Calculated properties

With r²SCAN + dilute-defect thermodynamics, we obtain for a Ca self-interstitial (Caᵢ) in calcium monosilicide (No. 63) (in an open site, not as a dumbbell, lowest such form found) (remark: not checked against measurements; uses lower magnetic states in which it wasn't relaxed) an effective (Arrhenius) formation energy at 300 °C (stoichiometric crystal) of 3.86 eV, an effective (Arrhenius) formation energy at 300 °C (0.2 at.% excess Ca) of 2.45 eV and an effective (Arrhenius) formation energy at 300 °C (0.2 at.% excess Si) of 5.02 eV.

Calculations on tantalum incorporated at one Si lattice site 4.6 Å beneath the NiSi₂(111) surface (Si-terminated) with rev-vdW-DF2 (remark: this method missed its lab check on pure metals) yield a substitution energy (Ta taken from solid Ta, Si returned to solid Si) of 0.78 eV.

With HSE06 on r²SCAN geometries, we obtain for an O atom (of a hydroxyl; neighbours Zn at 2.01 Å (which has 4 O), Zn at 2.23 Å (4 O), Zn at 2.32 Å (4 O), In at 2.47 Å (6 O); H at 0.989 Å; 0.99 Å from the defect) at an O vacancy holding two H (charge +2; as one H on metal and a hydroxyl; the missing O was bonded to 2 In and 2 Zn; nearest metals Zn at 1.8 Å, Zn at 2.3 Å, In at 2.5 Å, In at 2.6 Å and Zn at 2.8 Å) in amorphous oxide of In and Zn in the atomic ratio 1:3 (remark: such values missed their lab check; a learned potential made the glass) a quadrupole coupling C_Q of ¹⁷O of -5.46 MHz and a field-gradient asymmetry η of 0.60.

With r²SCAN+rVV10, we obtain for a nonpolar o-phase (Pbcn) Hf₀.₅Zr₀.₅O₂ (100) film with 6 layers of metal ions and vacuum on both sides (indexed on a 4.9 × 5.7 × 5.2 Å cell, Hf and Zr in alternate planes, in-plane lattice relaxed, with areas as cut, bare) (remark: not checked against measurements) a lower principal in-plane strain from the bulk's lattice (positive if tensile) of 1.60 %, a higher principal in-plane strain from the bulk's lattice (positive if tensile) of 3.05 % and an energy gained by relaxing the in-plane lattice of 19.8 meV per cation.

Calculations on an O atom (neighbours Ga at 1.82 Å (which has 3 O), Ga at 1.89 Å (4 O), Zn at 1.93 Å (3 O); 2.92 Å from the defect) at an O vacancy (charge +2; the missing O was bonded to 2 Ga and 2 Zn; nearest metals Ga at 2.5 Å, Zn at 2.6 Å, Zn at 3.0 Å, Ga at 3.1 Å and Zn at 3.1 Å) in amorphous oxide of Ga and Zn in the atomic ratio 1:1 with HSE06 ΔSCF on r²SCAN geometries (remark: not checked against measurements; a learned potential made the glass; without the cell's charged background, about 0.2 eV higher per unit of positive charge) yield a core-level O 1s binding-energy shift (relative to its element's mean in the defect-free film) of 1.18 eV.

With RPBE//rev-vdW-DF2, we obtain for the reaction Ru(EtCp)2* → Ru(EtCp)* + (EtCp)* on Ru(0001) precovered with 0.6 (EtCp) per nm² (1.59 nm² cell) (remark: any barrier to entering the layer is left out; DFT didn't follow the whole path) an energy of the transition state relative to the gas-phase reactant of 2.59 eV.

With HSE06 on r²SCAN+rVV10 geometries, we obtain for monoclinic Hf₀.₅Zr₀.₅O₂, space group P21/c, with Ce substituted on 9.38% of the cation sublattice (stress-free, one quasi-random Zr15Hf14Ce3O64 cell) (remark: not checked against measurements) a highest filled level relative to the polar Pca21 phase's (aligned at the anions) of -0.01 eV and a lowest empty level relative to the polar Pca21 phase's (aligned at the anions) of 0.10 eV.

With r²SCAN+rVV10//rev-vdW-DF2, we obtain for SiH₂N(CH₃)₂/RuSi(110) (CsCl-type, Ru/Si-terminated) (remark: the same calculation in rev-vdW-DF2 missed its lab check) a formation energy (against CH4(g), NH3(g), SiH4(g) and H2(g)) of -0.22 eV.